First-principles data

NiSbTi [P4/nmm]
functional: HISS+SOC
calculated band-gap energy: 0.00 eV

CaFeMnGe2 [I-4m2]
functional: PBEsol+DMFT
largest paramagnetic-state d-shell local moment at long times: 2.893 Bohr magnetons
largest instantaneous d-shell magnetic moment: 3.216 Bohr magnetons